DFT results

amorphous InGaZnO4 quenched at 270 K/ps, O atom (bonded to 3 In and 1 Ga; 2.61 Å from the defect) at interstitial H (charge +1; as a hydroxyl; nearest metals Ga at 2.4 Å, Zn at 2.6 Å, Ga at 2.6 Å, In at 2.7 Å and In at 2.7 Å)
functional: LAK on r²SCAN geometries
remark: such values missed their lab check; a learned potential made the glass
NQCC C_Q for ¹⁷O: -2.37 MHz

In-Ga-Zn oxide (amorphous, 10:1:1 metal atomic ratio), O atom (bonded to 3 In and 1 Ga at 1.99 to 2.16 Å), defect-free, melt-quenched sample 2
functional: r²SCAN with semicore states
remark: such values missed their lab check; a learned potential made the glass
NQCC C_Q for ¹⁷O: -1.91 MHz